Calculated properties

Q: What does binary-encounter-Bethe (BEB) theory on G0W0 levels//ωB97X-D3(BJ) give for gaseous BH3(NCMe) (name: (acetonitrile)trihydridoboron) (remark: not checked against measurements)?
A: The E(σ_max) for electron-impact ionization is 72 eV.

Task: estimate the binary-encounter-Bethe (BEB) theory on G0W0 levels//ωB97X-D3(BJ) result for gaseous CClBr2 (name: dibromochloromethyl radical) (remark: not checked against measurements).
Answer: E(σ_max) for electron-impact ionization 65 eV

Task: estimate the binary-encounter-Bethe (BEB) theory on G0W0 levels//ωB97X-D3(BJ) result for gaseous BBr3(SMe2) (name: tribromo(dimethyl sulfide)boron) (remark: not checked against measurements).
Answer: E(σ_max) for electron-impact ionization 63 eV

Task: estimate the binary-encounter-Bethe (BEB) theory on G0W0 levels//ωB97X-D3(BJ) result for gaseous SnEt (name: ethyltin) (remark: not checked against measurements).
Answer: E(σ_max) for electron-impact ionization 56 eV

Task: estimate the binary-encounter-Bethe (BEB) theory on G0W0 levels//ωB97X-D3(BJ) result for gaseous BMe(OMe)2 (name: dimethoxy(methyl)borane) (remark: not checked against measurements).
Answer: E(σ_max) for electron-impact ionization 80 eV

Task: estimate the binary-encounter-Bethe (BEB) theory on G0W0 levels//ωB97X-D3(BJ) result for gaseous GaMe(OMe) (name: methoxo(methyl)gallium) (remark: not checked against measurements).
Answer: E(σ_max) for electron-impact ionization 77 eV

Task: estimate the binary-encounter-Bethe (BEB) theory on G0W0 levels//ωB97X-D3(BJ) result for gaseous PH(OMe) (name: hydrido(methoxo)phosphorus) (remark: not checked against measurements).
Answer: E(σ_max) for electron-impact ionization 72 eV

Q: What does binary-encounter-Bethe (BEB) theory on G0W0 levels//ωB97X-D3(BJ) give for gaseous GaMe2(NiPr2) (name: (diisopropylamido)dimethylgallium) (remark: not checked against measurements)?
A: The E(σ_max) for electron-impact ionization is 73 eV.